Task: estimate the r2SCAN result for Co at the coincidence interface of Cu(111) with N-terminated WC-type TaN(0001) (one solute atom per 0.66 nm², matched at 4:3 surface cells, rotated by 30°, TaN strained by -0.6% and -0.6%) (remark: not checked against measurements; an idealized interface, with no sites tried inside the TaN; the fracture surfaces are metastable).
Answer: free-surface segregation energy from a substitutional site in bulk Cu (negative if bound) (solute on the Cu fracture surface) 0.01 eV

Task: estimate the r2SCAN result for Se segregated at the Σ9 (221)[1-10] symmetric tilt grain boundary in fcc Cu (one solute atom per 0.77 nm²) (remark: not checked against measurements).
Answer: free-surface segregation energy from a substitutional site in bulk Cu (negative if bound) (solute left where the cleavage finds it) -2.50 eV

Q: What does r2SCAN give for S segregant at the N-terminated Cu(111)/TiN(111) coincidence interface (one solute atom per 0.66 nm², matched at 4:3 surface cells, rotated by 30°, TiN strained by -2.4% and -2.4%) (remark: not checked against measurements; an idealized interface, with no sites tried inside the TiN)?
A: The free-surface segregation energy from a substitutional site in bulk Cu (negative if bound) (solute on the Cu fracture surface) is -2.21 eV.

Q: What does r2SCAN give for interfacial Pt in the Cu(111)/bcc-Ta(110) coincidence-lattice supercell (one solute atom per 0.78 nm², matched at 14:10 surface cells, rotated by 10.2°, Ta strained by 3.1% and -2.7%) (remark: not checked against measurements; an idealized interface, with no sites tried inside the Ta; the conductor would break within itself first)?
A: The free-surface segregation energy from a substitutional site in bulk Cu (negative if bound) (solute on the Cu fracture surface) is -0.18 eV.

Q: What does r2SCAN give for Zn at the coincidence heterointerface of Cu(111) on Si-terminated 3C-SiC(111) (one solute atom per 0.72 nm², matched at 13:9 surface cells, rotated by 13.9°, SiC strained by -1.4% and -1.4%) (remark: not checked against measurements; an idealized interface, with no sites tried inside the SiC; the conductor would break within itself first; includes a transfer of charge that parted faces wouldn't have)?
A: The free-surface segregation energy from a substitutional site in bulk Cu (negative if bound) (solute on the SiC fracture surface) is -0.37 eV.

Task: estimate the r2SCAN result for Mg at the Cu(111)/α-quartz SiO2(0001) coincidence interface with O-terminated SiO2 (one solute atom per 0.66 nm², matched at 4:1 surface cells, rotated by 0°, SiO2 strained by 2.8% and 2.8%) (remark: not checked against measurements; an idealized interface, with no sites tried inside the SiO2; the conductor would break within itself first; the bare oxygen-rich face may have a lower form).
Answer: free-surface segregation energy from a substitutional site in bulk Cu (negative if bound) (solute on the Cu fracture surface) -0.94 eV

Q: What does r2SCAN give for Ti at the coincidence interface of Cu(111) with Ti(0001) (one solute atom per 0.66 nm², matched at 4:3 surface cells, rotated by 30°, Ti strained by -0.6% and -0.6%) (remark: not checked against measurements; an idealized interface, with no sites tried inside the Ti; the conductor would break within itself first)?
A: The free-surface segregation energy from a substitutional site in bulk Cu (negative if bound) (solute on the Cu fracture surface) is -0.03 eV.

Task: estimate the r2SCAN result for platinum at the coincidence-lattice interface between the (111) face of Cu and the (0001) face of Ru (one solute atom per 0.72 nm², matched at 13:12 surface cells, rotated by 16.1°, Ru strained by -2.7% and -2.7%) (remark: not checked against measurements; an idealized interface, with no sites tried inside the Ru; the conductor would break within itself first).
Answer: free-surface segregation energy from a substitutional site in bulk Cu (negative if bound) (solute on the Ru fracture surface) 1.13 eV